HSE06 on r2SCAN+rVV10 geometries gives the antipolar Pbca phase of ZrO2 with 6.25% of the cations replaced by Y, another 3.12% by Ce and 1.56% of the O atoms removed for charge compensation (stress-free, one quasi-random Zr29Y2CeO63 cell) (remark: not checked against measurements) a highest filled level relative to the polar Pca21 phase's (aligned at the anions) of -0.10 eV and a lowest empty level relative to the polar Pca21 phase's (aligned at the anions) of 0.23 eV.
HSE06 on r2SCAN geometries gives an O atom (bonded to 3 In and 1 Zn; 3.34 Å from the defect) at an O vacancy holding one H (charge +1; as H on metal; the missing O was bonded to 3 In and 1 Ga; nearest metals In at 2.2 Å, In at 2.3 Å, Zn at 2.8 Å, In at 2.8 Å and Ga at 3.3 Å) in amorphous mixed oxide of indium, gallium and zinc in the atomic proportions 4:1:1 (remark: such values missed their lab check; a learned potential made the glass; the sign means little, as η is near 1) a quadrupole coupling C_Q of ¹⁷O of -1.89 MHz.
scalar-relativistic ωB97M-V predicts that a pair of neutral Be atoms in vacuum (lowest electronic state found, relative to the separate atoms) (remark: not checked against measurements) has an interaction energy (0.05 Å apart) of 3515.1 eV, an interaction energy (0.07 Å apart) of 2279.9 eV, an interaction energy (0.1 Å apart) of 1402.4 eV, an interaction energy (0.125 Å apart) of 1019.1 eV, an interaction energy (0.15 Å apart) of 776.7 eV and an interaction energy (0.2 Å apart) of 490.9 eV.
LAK gives LiIrIn2 (#225) (remark: not checked against measurements) a Fermi surface area summed over both spins of 31.3 Å⁻², a mean Fermi velocity of 10.1 ×10⁵ m/s and a density of states at the Fermi level of 0.345 states/(eV atom).